compound & space group & system & method & remark & migration energy at +2% biaxial strain in the (001) plane [eV] \\
\hline
anatase titanium dioxide & I4$_1$/amd, no. 141 & interstitial K (K$_{\mathrm{i}}$) diffusion, path: the lowest for long-range travel, charge +1 & r2SCAN & it may have changed its form; not checked against measurements & 0.832 \\